Simulation summary

orthorhombic rubidium copper titanium oxide (RbCuTiO3) [Cmcm], (010) face; HSE06, as a correction to r2SCAN+rVV10; HSE06 ionisation potential (IP) 3.06 eV; electron affinity χ of the lowest-energy surface calculated with HSE06 0.26 eV
monoclinic Rb2ZnBeFeTe4 [C2/c]; r2SCAN+rVV10; net magnetization 0.00 μ_B/atom
TiFe2Ni8Ga4Ge [P4/mmm], (201) surface; r²SCAN; surface energy σ 1.91 J m-2
HgSn4Se4 [C2/m], (100) surface; r2SCAN+rVV10; surface energy σ 0.22 J m-2
monoclinic lithium strontium aluminum nitride (LiSrAlN2) [P2_1/c]; HSE06; computed smallest direct gap 3.54 eV
AgMgBeAlTe4 [I-4]; HSE06; computed E_gap 2.71 eV
monoclinic Pb2AcIBrF5 (021) [C2]; r2SCAN+rVV10; surface energy σ 0.51 J m-2
rhombohedral BiMg2SbAs2Br4 [R3m]; the study of doping limits (r2SCAN+rVV10, against HSE06's band edges); CBM energy minus n-type Fermi-level pinning energy 0.79 eV
orthorhombic perovskite NaTaO3 [Pnma], He_i defect; r²SCAN; total magnetic moment of the cell with one extra He atom relative to the pristine cell 0.00 μB
tetragonal Zn3GaS4Br [I-4]; HSE06; computed E_gap 2.46 eV
hexagonal Pb2Sc14N10S3 [P-6m2]; r²SCAN; mass density 5.21 g/cm3; decomposition energy ΔE_d (compound minus competing phases) 40 meV per atom; E_coh per atom 6.04 eV/atom; DOS(E_F) 0.17 per eV per atom
tetragonal yttrium copper telluride (Y5CuTe4) [I4/m]; r2SCAN+rVV10; net magnetization 0.00 μ_B/atom